Calculated properties

hybrid DFT (HSE06) predicts that LiBAs [P-3m1, no. 164] has a calculated Eg of 0.78 eV.
DFT (r2SCAN) gives TiNb3V7Mo [R3m, no. 160] a calculated Eg of 0.00 eV.